Calculated properties

Crystal  System  Method  Result
gaseous TaF5(py)⁻  doublet, anion of: pentafluoro(pyridine)tantalum  ωB97X-D3(BJ)  shortest centre–ligand Ta–F bond distance 1.916 angstrom; longest center-to-ligand Ta–F distance 1.923 angstrom; distance between the tantalum and nitrogen atoms 2.104 angstrom; min ∠F-Ta-F 88 deg; largest F–Ta–F bond angle 178 deg; narrowest F–Ta–N angle 88 deg
gaseous TaF4(SH)  -  PBE0-D3(BJ)  shortest Ta-F distance, centre to ligand 1.845 angstrom; longest Ta-F bond length, centre to ligand 1.874 angstrom; R(Ta-S), central atom-ligand 2.363 angstrom; IAO partial charge of the central Ta atom 2.02 e; net Bader charge on the Ta center 3.04 e